Q: What does HSE06 on r2SCAN geometries give for a Ga atom (neighbours O at 1.81, 1.88, 1.90 and 1.90 Å; nearest metal Ga at 3.08 Å; 2.2 Å from the defect) at interstitial H (charge 0; as H on metal; nearest metals Zn at 1.7 Å, Ga at 2.2 Å, Ga at 2.7 Å, In at 2.9 Å and Zn at 3.2 Å) in amorphous InGaZnO4 (cooled at 3 K/ps) (remark: a learned potential made the glass; this form is never the stable one in HSE06)?
A: The local s spin magnetization inside the PAW sphere is -0.004 electrons, the p-projected spin density integrated over the atomic PAW sphere is -0.005 electrons and the d contribution to the atomic spin moment inside the PAW sphere is 0.003 electrons.